First-principles data

1. (0001)-oriented α-quartz SiO2 surface in P3221, trigonal, 14.7 Å thick: PBE+D3 electron affinity 4.74 eV; vs observed: SiO2 (amorphous): electron affinity 0.9 eV (300 K, approximate)
2. rhombohedral lanthanum bismuth oxide (LaBiO3) in R3c, rhombohedral, substitutional Ge on the Bi site (GeBi), sublattice concentration 1/6: PET-OMat-S (machine-learned potential) substitution energy 0.91 eV